{"formula": "Ta2Si (ditantalum silicide)", "sg": "Ibam", "case": "germanium on the silicon site (GeSi), 1-in-8 doping, with -1% equibiaxial strain parallel to (100)", "xc": "GGA-PBE", "remark": "doubtful: it includes the strain energy of another functional's geometry", "energy of substitution [eV]": 1.07}
{"formula": "LaCl3 (lanthanum trichloride)", "sg": "P-3", "case": "bromine on the chlorine site (BrCl), 1 in every 18 substituted", "xc": "r²SCAN", "remark": "doubtful: it includes the strain energy of another functional's geometry", "energy of substitution [eV]": 0.49}
{"formula": "NbMoSe2Te2", "sg": "P3m1", "case": "vanadium on the molybdenum site, 1 in every 4 substituted", "xc": "GGA-PBE", "remark": "doubtful: it includes the strain energy of another functional's geometry", "energy of substitution [eV]": -0.10}
{"formula": "ordered Ge0.1Si0.9", "sg": "I-4", "case": "arsenic on the germanium site (AsGe), 1 in every 4 substituted", "xc": "PET-MAD-S 1.6 (machine-learned potential)", "energy of substitution [eV]": 0.07}